Computed values

| Crystal | Symmetry | System | measured | Functional | Result |
|---|---|---|---|---|---|
| SiAsH | P3m1, No. 156 | - | - | r2SCAN | formation energy per atom -0.05 eV/atom |
| Al2Ge5O13 | C2/c | interstitial H | - | the study of a defect in DD-RSH-CAM (with r²SCAN+rVV10's lattice and size correction) | E_f(H_i⁺) at the VBM (DD-RSH-CAM, relative to H2 gas) -3.49 eV |
| (010) Sn7Al16ZnO32 surface | Pm, No. 6 | - | - | r2SCAN | surface energy per unit area 0.97 J/m2 |
| TaOI3 | C2/m, No. 12 | - | - | r²SCAN+rVV10 | G 16 GPa; modulus of elasticity 40 GPa |
| SmZr2N3 | P-3m1 | - | - | r2SCAN | average volume per atom 13.2 Å3/atom |
| (101) CrB-type ScSi surface | Cmcm, No. 63 | - | - | r2SCAN | surface energy per unit area 1.32 J/m2 |
| Al3Pa | Pm-3m, No. 221 | - | - | RPA on RPBE's orbitals, for r²SCAN's lowest face | E_surf (RPA) 1.53 J/m2 |
| Cd2Hg2MgSe5 | I-4m2, No. 119 | - | - | G0W0 with spin-orbit coupling | calculated electronic band gap 0.98 eV |
| LiGdGe30Te24Se8 | Cm | - | - | r²SCAN+rVV10 | average volume per atom 26.3 Å3/atom |
| (211) L12 SnPt3 surface | Pm-3m, No. 221 | - | - | PBEsol | work function 5.03 eV |
| Mo2W2Ta | I4/mmm, No. 139 | dilute Cu impurity | - | r2SCAN | enthalpy of solution of Cu 1.78 eV; ΔH_sol(Cu) at saturation 1.78 eV; misfit volume of Cu -4.6 Å³; enthalpy of solution at saturation relative to that from the pure element 0.00 eV |
| (10-10) Rh2NiTi surface | P63/mmc, No. 194 | - | - | r2SCAN | work function 4.54 eV |
| SnMn2O6 | P-31m, No. 162 | start: r²SCAN | - | G₀W₀@r²SCAN | Eg (G0W0/r2SCAN) 2.71 eV; spin-conserving Eg^dir (G0W0/r²SCAN) 3.00 eV; splitting between majority- and minority-spin conduction band minima in r²SCAN-based G0W0 0.00 eV; VBM spin splitting from G0W0 with an r2SCAN starting point 0.00 eV |
| Pd6CaNa2RbB2 | P6/mmm, No. 191 | face: (0 0 1) | - | r2SCAN | {0001} Wulff area fraction 47 % |
| Co3Ni4Ga5 | P-3m1 | - | - | r2SCAN | mass per unit volume 8.90 g/cc; energy above the lowest-energy combination of other phases 49 meV atom⁻¹; crystal binding energy relative to isolated atoms 4.18 eV/atom; total density of states (TDOS) at EF 0.51 per eV per atom |
| ScTa2S4 | P21/m | - | - | r2SCAN | mass per unit volume 6.26 g/cc; energy above the lowest-energy combination of other phases 105 meV atom⁻¹; crystal binding energy relative to isolated atoms 6.01 eV/atom; total density of states (TDOS) at EF 0.19 per eV per atom |
| BeCuRbTe2 | I-4m2, No. 119 | - | - | r²SCAN+rVV10 | net magnetic moment μ 0.00 μB/atom |
| LiNb8O10 | Pmmm | - | - | r2SCAN | mass per unit volume 6.77 g/cc; energy above the lowest-energy combination of other phases 70 meV atom⁻¹; crystal binding energy relative to isolated atoms 6.61 eV/atom; total density of states (TDOS) at EF 0.28 per eV per atom |
| MgFeIr2 | P4/mmm | (001) surface | - | r2SCAN | r²SCAN ΔE_ads(O) -1.36 eV; r²SCAN ΔE_ads(N) -0.24 eV; nitrogen adsorption energy minus oxygen adsorption energy with the r2SCAN meta-GGA functional 1.12 eV |
| In4Sb3P | Pmm2, No. 25 | - | - | r²SCAN+rVV10 | formation energy per atom -0.21 eV/atom |
| InBS3 | R-3 | - | - | r²SCAN+rVV10 | average volume per atom 19.9 Å3/atom |
| LuF3 | Pnma | - | density = 8.3 g/cm³ (orthorhombic, 298 K) | r2SCAN | mass per unit volume 8.30 g/cc; energy above the lowest-energy combination of other phases -1005 meV atom⁻¹; crystal binding energy relative to isolated atoms 6.13 eV/atom |
| HfGe24Si11O72 | P222 | - | - | HSE06 | calculated electronic band gap 5.81 eV |
| Cu6BN | P-3m1, No. 164 | - | - | r2SCAN | average volume per atom 11.2 Å3/atom |